| crystal | symmetry | method | remark | result |
|---|---|---|---|---|
| GaIn$_{2}$N$_{5}$Sc$_{2}$ | #160 | DFT-r2SCAN | - | ρ$_{calc}$ 6.644 g/cm3; average nearest-neighbor distance 2.236 angstrom; a-axis lattice constant 3.207 angstrom; cell length c 38.66 angstrom; avg. NN distance at the Ga site (6 neighbors) 2.190 angstrom |
| Ru5Al | P-62m | DFT-r2SCAN | - | ρ$_{calc}$ 10.83 g/cm3; average nearest-neighbor distance 2.659 angstrom; a-axis lattice constant 4.673 angstrom; cell length c 4.317 angstrom; avg. NN distance at the Ru site (12 neighbors) 2.680 angstrom |
| AgCuGa2S2Te2 | C2 | DFT-HSE06 | - | ρ$_{calc}$ 5.336 g/cm3; average nearest-neighbor distance 2.440 angstrom; a-axis lattice constant 8.266 angstrom; b lattice parameter 11.30 angstrom; cell length c 5.785 angstrom; conventional unit cell angle β 133.5 deg |
| NaRbSe$_{2}$Zn | #119 | DFT-r2SCAN | - | ρ$_{calc}$ 4.081 g/cm3; average nearest-neighbor distance 2.857 angstrom; a-axis lattice constant 4.347 angstrom; cell length c 14.29 angstrom; avg. NN distance at the Zn site (4 neighbors) 2.645 angstrom |
| Co$_{2}$InY$_{2}$ | #71 | DFT-r2SCAN | - | ρ$_{calc}$ 6.612 g/cm3; average nearest-neighbor distance 2.616 angstrom; a-axis lattice constant 4.267 angstrom; b lattice parameter 5.712 angstrom; cell length c 8.459 angstrom; avg. NN distance at the Co site (10 neighbors) 2.918 angstrom |
| Au$_{2}$In$_{2}$S$_{3}$Se | #8 | DFT-HSE06 | - | ρ$_{calc}$ 5.983 g/cm3; average nearest-neighbor distance 2.376 angstrom; a-axis lattice constant 8.079 angstrom; b lattice parameter 8.113 angstrom; cell length c 7.828 angstrom; conventional unit cell angle β 120.2 deg |
| Ba3PbTa2O9 | P-3m1 | DFT-HSE06 | - | ρ$_{calc}$ 7.843 g/cm3; average nearest-neighbor distance 2.171 angstrom; a-axis lattice constant 5.921 angstrom; cell length c 7.846 angstrom; avg. NN distance at the Pb site (6 neighbors) 2.454 angstrom |
| CNSi$_{2}$Zr$_{4}$ | #164 | DFT-r2SCAN | - | ρ$_{calc}$ 5.858 g/cm3; average nearest-neighbor distance 2.426 angstrom; a-axis lattice constant 3.293 angstrom; cell length c 13.49 angstrom; avg. NN distance at the Zr site (3 neighbors) 2.294 angstrom |
| Ag$_{3}$HfNaS$_{4}$ | #215 | DFT-r2SCAN | - | ρ$_{calc}$ 4.763 g/cm3; average nearest-neighbor distance 2.520 angstrom; a-axis lattice constant 6.107 angstrom; avg. NN distance at the Hf site (4 neighbors) 2.415 angstrom |
| NaO$_{2}$Sc | #194 | DFT-r2SCAN | - | ρ$_{calc}$ 3.521 g/cm3; average nearest-neighbor distance 2.210 angstrom; a-axis lattice constant 3.155 angstrom; cell length c 10.93 angstrom; avg. NN distance at the Na site (6 neighbors) 2.439 angstrom |
| Cl$_{6}$Cs$_{2}$GeZn | #225 | DFT-r2SCAN | doubtful: the cell's symmetry or starting geometry may have kept it from a lower structure | ρ$_{calc}$ 3.754 g/cm3; average nearest-neighbor distance 2.735 angstrom; a-axis lattice constant 10.29 angstrom; avg. NN distance at the Cs site (6 neighbors) 3.640 angstrom |
| InLuNb$_{2}$O$_{8}$ | #8 | DFT-HSE06 | - | ρ$_{calc}$ 5.773 g/cm3; average nearest-neighbor distance 1.942 angstrom; a-axis lattice constant 13.23 angstrom; b lattice parameter 3.912 angstrom; cell length c 7.009 angstrom; conventional unit cell angle β 106.9 deg |